tetragonal Nb₅Si₄ (space group P4₁2₁2) by DFT (r2SCAN) -> density 6.74 g cm⁻³, formation energy ΔE_cp relative to the most competing phases 44 meV/atom, atomisation energy per atom 6.29 eV atom⁻¹, density of states at the Fermi level 0.58 per eV per atom
Sn3S4 (space group C2/m) by r2SCAN+rVV10 -> density 4.75 g cm⁻³, formation energy ΔE_cp relative to the most competing phases 90 meV/atom, atomisation energy per atom 3.68 eV atom⁻¹
rhombohedral Ni₆ZnGa₈ (space group R3̄) by DFT (r2SCAN) -> density 7.96 g cm⁻³, formation energy ΔE_cp relative to the most competing phases 1 meV/atom, atomisation energy per atom 3.86 eV atom⁻¹, density of states at the Fermi level 0.27 per eV per atom
triclinic Pb₁₅MnS₄₈ (space group P1) by r2SCAN+rVV10 -> density 4.78 g cm⁻³, formation energy ΔE_cp relative to the most competing phases 89 meV/atom, atomisation energy per atom 3.35 eV atom⁻¹
SrZn4O5 (space group P3m1) by DFT (r2SCAN) -> density 5.34 g cm⁻³, formation energy ΔE_cp relative to the most competing phases 159 meV/atom, atomisation energy per atom 3.94 eV atom⁻¹
trigonal Cu₃FeS₄ (space group P3m1) by DFT (r2SCAN) -> density 4.55 g cm⁻³, formation energy ΔE_cp relative to the most competing phases 68 meV/atom, atomisation energy per atom 3.87 eV atom⁻¹, density of states at the Fermi level 0.25 per eV per atom [experiment: Cu3FeS4 (idaite): density = 4.2 g/cm³ (specific gravity)]
trigonal KAl(SO₄)₂ (space group P3̄m1) by DFT (r2SCAN) -> density 2.64 g cm⁻³, formation energy ΔE_cp relative to the most competing phases 38 meV/atom, atomisation energy per atom 4.75 eV atom⁻¹ [experiment: KAl(SO4)2 (P321): density = 2.75 g/cm³]
AlSe (space group R-3m) by vdW-DF3-opt2 -> density 3.52 g cm⁻³, formation energy ΔE_cp relative to the most competing phases 6 meV/atom
cubic GeSi₇ (space group P4̄3m) by DFT (r2SCAN) -> density 2.74 g cm⁻³, formation energy ΔE_cp relative to the most competing phases 4 meV/atom, atomisation energy per atom 4.57 eV atom⁻¹
hexagonal Sc₂Co₁₂P₇ (space group P6̄) by DFT (r2SCAN) -> density 7.09 g cm⁻³, formation energy ΔE_cp relative to the most competing phases 1 meV/atom, atomisation energy per atom 4.93 eV atom⁻¹, density of states at the Fermi level 0.35 per eV per atom
calcite-type InBO₃ (space group R3̄c) by DFT (r2SCAN) -> density 5.50 g cm⁻³, formation energy ΔE_cp relative to the most competing phases -90 meV/atom, atomisation energy per atom 5.68 eV atom⁻¹
tetragonal Ba₂CuHgO₄ (space group P4/mmm) by DFT (r2SCAN) -> density 6.87 g cm⁻³, formation energy ΔE_cp relative to the most competing phases -6 meV/atom, atomisation energy per atom 4.30 eV atom⁻¹
orthorhombic Cu₂ZnSnSe₂S₂ (space group Fmm2) by DFT (r2SCAN) -> density 5.18 g cm⁻³, formation energy ΔE_cp relative to the most competing phases 22 meV/atom, atomisation energy per atom 3.44 eV atom⁻¹
hexagonal Tb₂Ni₁₂Ge₇ (space group P6̄) by DFT (r2SCAN) -> density 8.97 g cm⁻³, formation energy ΔE_cp relative to the most competing phases 10 meV/atom, density of states at the Fermi level 0.45 per eV per atom
orthorhombic La₂MgCo₂ (space group Cmmm) by DFT (PBEsol) -> density 6.07 g cm⁻³, formation energy ΔE_cp relative to the most competing phases 34 meV/atom, density of states at the Fermi level 0.98 per eV per atom
monoclinic Rh₇Ir₃ (space group C2/m) by DFT (PBEsol) -> density 15.77 g cm⁻³, formation energy ΔE_cp relative to the most competing phases 9 meV/atom, density of states at the Fermi level 1.13 per eV per atom
triclinic HfTi₇Nb₈C₁₆ (space group P1̄) by DFT (r2SCAN) -> density 6.93 g cm⁻³, formation energy ΔE_cp relative to the most competing phases 12 meV/atom, atomisation energy per atom 7.48 eV atom⁻¹, density of states at the Fermi level 0.30 per eV per atom
rhombohedral BiSbTeSe₂ (space group R3m) by rev-vdW-DF2 -> density 6.85 g cm⁻³, formation energy ΔE_cp relative to the most competing phases -3 meV/atom
α-ZrNI by r2SCAN+D4 -> density 5.22 g cm⁻³, formation energy ΔE_cp relative to the most competing phases -131 meV/atom [experiment: density = 5.31 g/cm³ (FeOCl type, X-ray density, X-ray powder diffraction)]
tetragonal Mg₂Hg₃Se₅ (space group I4̄m2) by r2SCAN+rVV10 -> density 6.26 g cm⁻³, formation energy ΔE_cp relative to the most competing phases 33 meV/atom, atomisation energy per atom 2.63 eV atom⁻¹
rhombohedral Ba₄PtO₆ (space group R3̄c) by DFT (r2SCAN) -> density 7.25 g cm⁻³, formation energy ΔE_cp relative to the most competing phases -27 meV/atom, atomisation energy per atom 5.17 eV atom⁻¹
hexagonal IrGa₃ (space group P6₃/mmc) by DFT (r2SCAN) -> density 10.50 g cm⁻³, atomisation energy per atom 4.20 eV atom⁻¹, density of states at the Fermi level 0.317 per eV per atom
orthorhombic Fe₅Ir₃ (space group Cmmm) by DFT (r2SCAN) -> density 13.47 g cm⁻³, formation energy ΔE_cp relative to the most competing phases 10 meV/atom, atomisation energy per atom 5.75 eV atom⁻¹, density of states at the Fermi level 0.30 per eV per atom
orthorhombic ReCu₄₈Sn₁₅ (space group Fmm2), without spin polarization by DFT (r2SCAN) -> density 9.34 g cm⁻³, atomisation energy per atom 3.74 eV atom⁻¹, density of states at the Fermi level 0.318 per eV per atom
trigonal MnCo₂Ga₃ (space group P3̄m1) by DFT (r2SCAN) -> density 8.47 g cm⁻³, formation energy ΔE_cp relative to the most competing phases 92 meV/atom, atomisation energy per atom 3.67 eV atom⁻¹, density of states at the Fermi level 0.39 per eV per atom
Zn7Ru(O2)8 (space group R-3) by DFT (r2SCAN) -> density 5.85 g cm⁻³, formation energy ΔE_cp relative to the most competing phases 296 meV/atom, atomisation energy per atom 3.41 eV atom⁻¹
orthorhombic Ni₃B (space group Pnma) by DFT (r2SCAN) -> density 8.49 g cm⁻³, formation energy ΔE_cp relative to the most competing phases -13 meV/atom, atomisation energy per atom 5.25 eV atom⁻¹, density of states at the Fermi level 0.65 per eV per atom [experiment: density = 8.17 g/cm³ (298 K)]
tetragonal Sr₂GaTaO₆ (space group I4/m) by r2SCAN+rVV10 -> density 7.13 g cm⁻³, formation energy ΔE_cp relative to the most competing phases -52 meV/atom, atomisation energy per atom 6.36 eV atom⁻¹
orthorhombic Ni₄GaGe (space group Pmc2₁) by DFT (r2SCAN) -> density 9.12 g cm⁻³, formation energy ΔE_cp relative to the most competing phases -3 meV/atom, atomisation energy per atom 4.53 eV atom⁻¹, density of states at the Fermi level 0.36 per eV per atom
tetragonal Pt₈Cd (space group I4/mmm) by DFT (r2SCAN) -> density 19.77 g cm⁻³, formation energy ΔE_cp relative to the most competing phases 21 meV/atom, atomisation energy per atom 5.28 eV atom⁻¹, density of states at the Fermi level 1.05 per eV per atom
orthorhombic CuGaTeS (space group I2₁2₁2₁) by DFT (r2SCAN) -> density 5.35 g cm⁻³, formation energy ΔE_cp relative to the most competing phases 66 meV/atom, atomisation energy per atom 3.45 eV atom⁻¹
Mg3TiNi2 (space group Fd-3m) by DFT (r2SCAN) -> density 4.09 g cm⁻³, formation energy ΔE_cp relative to the most competing phases -27 meV/atom, atomisation energy per atom 3.44 eV atom⁻¹, density of states at the Fermi level 0.43 per eV per atom